First-principles data

formula; theory; remark; result
Ta diffusion along the Σ5(210)[001] symmetric tilt GB in bcc Mo; DFT (PBEsol); the same calculation in r2SCAN missed its lab check; "energy of the substitutional Ta above the most stable state of Ta there 0.00 eV; energy of the Ta interstitial or interstitialcy above the most stable state of Ta there 2.05 eV"
Ta transport along the (10-12)/[1-210] symmetric tilt grain boundary in hexagonal close-packed Ru; RPBE; the same calculation in r2SCAN missed its lab check; "energy of the substitutional Ta above the most stable state of Ta there 0.00 eV; energy of the pair of substitutional Ta and a vacancy on Ru sites above the most stable state of Ta there 1.39 eV"